Compound  Space group  System  lab value  Functional  Remark  γ_surf [J/m^2]
Cd3 Mg2 Se2 Te3  Imm2  (100) face, t_film = 4.5 Å  -  r²SCAN  -  0.29
Ba2AuSb  Fm-3m  (110) surface, 14.3 Å film  -  GGA-PBEsol  -  0.50
Hf2ZnIn  P4/mmm  (110) surface, 6.4 Å film  -  PET-OMAD-S (machine-learned potential)  -  1.62
Mo4 Ni1 Ta5  P4/mmm  (101) face, t_film = 9.4 Å  -  vdW-DF-cx  doubtful: it includes the strain energy of another functional's geometry  3.58
Ga1 Nb1 O6 Sr2  I4/m  (100) face, t_film = 8.3 Å  -  GGA-PBEsol  -  1.26
V  Fd-3m  (001) face, t_film = 4.6 Å  V (bcc, Im-3m): mean surface energy 2.5 J/m²  TM  doubtful: it includes the strain energy of another functional's geometry  3.38
Ca1 Ga2 Pt2  I4/mmm  (100) face, t_film = 8.2 Å  -  DFT-LDA  doubtful: it includes the strain energy of another functional's geometry  1.23
Ga1 Hf1 Pd1 Ru1  I-4m2  (100) face, t_film = 4.2 Å  -  GGA-PBEsol  -  1.94
Cu1 Pt1 Zr4  I422  (100) face, t_film = 13.3 Å  -  r²SCAN  -  1.90
Al1 As2 In2 N1  P3m1  (11-20) face, t_film = 3.9 Å  -  r2SCAN+D3(BJ)-ATM  -  0.56
ZrTiFe2  P4/mmm  (110) surface, 8.5 Å film  -  HSE12s  doubtful: it includes the strain energy of another functional's geometry  3.01
Si2CGe  Fmm2  (100) surface, 3.5 Å film  -  TM  doubtful: it includes the strain energy of another functional's geometry  1.23
As1 Br6 Cd1 Tl1  P312  (11-20) face, t_film = 3.5 Å  -  r2SCAN+SOC  doubtful: it includes the strain energy of another functional's geometry  0.14
As1 Na1 Sr1  F-43m  (110) face, t_film = 15.1 Å  -  MACE-MPA-0 (machine-learned potential)  -  0.51
Ge1 O4 Sn1  Pmmm  (001) face, t_film = 9.8 Å  -  r²SCAN  -  1.25
Ba1 Fe1 La1 O4  I4mm  (100) face, t_film = 3.8 Å  -  SevenNet-0 (machine-learned potential)  -  0.61
Cu2 La4 O1  I4/mmm  (100) face, t_film = 7.4 Å  -  r²SCAN  -  0.92
Ag2 Au1 Sr1  R3m  (11-20) face, t_film = 9.3 Å  -  DFT-LDA  doubtful: it includes the strain energy of another functional's geometry  0.94
Co1 Fe2 Ni3  P-3m1  (11-20) face, t_film = 4.9 Å  -  GGA-PBEsol  -  2.71
As1 Ca1 Mg1 Sb1 Sr1  Cmc2₁  (100) face, t_film = 4.5 Å  -  GGA-PBEsol  -  0.75
Pt3Ag2  P-3m1  (10-11) surface, 9.4 Å film  -  r2SCAN+SOC  doubtful: it includes the strain energy of another functional's geometry  1.60
Ga2 Sn1 Sr1 Zn1  Imm2  (100) face, t_film = 6.7 Å  -  HISS  doubtful: it includes the strain energy of another functional's geometry  0.68
Al1 Co2 Zr2  Immm  (010) face, t_film = 15.6 Å  -  r2SCAN+rVV10  -  2.43
Ca1 Mg5 Sn6  C2/m  (010) face, t_film = 14.3 Å  -  MACE-MPA-0 (machine-learned potential)  doubtful  0.50
Mo2 Si6 Ta1  C2/m  (100) face, t_film = 17.8 Å  -  r2SCAN+rVV10  doubtful: it includes the strain energy of another functional's geometry  2.73
Ta4 Ti4 W3  C2/m  (110) face, t_film = 8.9 Å  -  r²SCAN  -  2.70
Li1 O3 Sb1  R-3c  (11-20) face, t_film = 5.2 Å  -  HSE  -  1.36
As1 Sc2  P4/nmm  (101) face, t_film = 13.9 Å  -  OFR2  doubtful: it includes the strain energy of another functional's geometry  1.66
Al2 Cu1 Ni1 Ru1  I4mm  (100) face, t_film = 5.9 Å  -  r²SCAN  -  2.49
Al3 Ir2 Ni1 Y3  P-62m  (10-10) face, t_film = 12.0 Å  -  HSE  doubtful: it includes the strain energy of another functional's geometry  1.62
In1 La1 Zn2  Pmma  (001) face, t_film = 23.0 Å  -  SevenNet-l3i5 (machine-learned potential)  -  0.26
Ba2 Bi2 S5  C2/m  (110) face, t_film = 9.7 Å  -  r2SCAN+SOC  doubtful: it includes the strain energy of another functional's geometry  0.35